[r2SCAN] Cr3NiSi4 in R3, (01-12) surface: γ_surf = 1.8 J/m^2